Calculated properties

We ran r2SCAN on wurtzite Al0.75Sc0.25N with Ti on 12.5% of the cation sites and compensating vacancies on 4.17% of the cation sites (stress-free, one quasi-random Al28Sc12Ti6N48 cell, single domain) (remark: the same calculation in r2SCAN+rVV10 missed its lab check; functionals disagree widely) and found that its piezoelectric constant d33,f of a clamped film (along c) is 23.83 pm/V.
When the gas-phase reaction BHCl2 → BHCl + Cl is calculated with ωB97M(2)//PBE0-D3(BJ) (remark: not checked against measurements), the bond dissociation enthalpy at 298 K is 511.5 kJ/mol.
When In at the Σ13 (320)[001] symmetric tilt grain boundary in fcc Cu (one solute atom per 0.69 nm²) is calculated with r2SCAN (remark: only its sign was checked against measurements), the Rice-Wang change in the work of separation per solute atom (negative if embrittling) (solute at its most stable site on either fracture surface) is -0.38 eV and the change in the work of separation per area (solute at its most stable site on either fracture surface) is -0.09 J/m².
We ran optB88-vdW//rev-vdW-DF2 on CCN* on Al/Ni-terminated NiAl(110) (remark: the same calculation in rev-vdW-DF2 missed its lab check) and found that its formation energy (against CH4(g), NH3(g) and H2(g)) is 4.30 eV.
We ran PBEsol on cleavage fracture on (110) planes in Fe (No. 229) (bulk interplanar distance at the cut d = 1.97 Å) and found that its traction (at a rigid opening of 0.15 Å) is 21.3 GPa, its traction (at a rigid opening of 0.3 Å) is 33.3 GPa, its traction (at a rigid opening of 0.45 Å) is 39.0 GPa, its traction (at a rigid opening of 0.6 Å) is 40.1 GPa, its traction (at a rigid opening of 0.8 Å) is 37.1 GPa and its traction (at a rigid opening of 1.05 Å) is 30.5 GPa.
When CH2CHCCH2* + O* -> CH2CHCCH* + OH* on Mo (110) is calculated with rev-vdW-DF2 (remark: this method missed its lab check; a lower path, on which other bonds change too, may exist), the activation barrier from the separately adsorbed reactants is 1.57 eV.
When the gas-phase dissociative ionization e⁻ + MoO2Cl2(OMe2) → MoOCl2(OMe2) + O⁺ + 2 e⁻ is calculated with PBE0-D3(BJ)//ωB97X-D3(BJ) (remark: not checked against measurements), the thermochemical threshold energy at 0 K is 19.29 eV.
We ran r2SCAN on an O atom (bonded to 1 In and 2 Ga; 3.92 Å from the defect) at interstitial H (charge +1; as a hydroxyl; nearest metals Ga at 2.3 Å, Ga at 2.3 Å, Ga at 2.5 Å, Ga at 2.9 Å and In at 3.2 Å) in amorphous In-Ga oxide (In:Ga = 1:1) (remark: such values missed their lab check; a learned potential made the glass) and found that its quadrupole coupling C_Q of ¹⁷O is 4.94 MHz and its field-gradient asymmetry η is 0.41.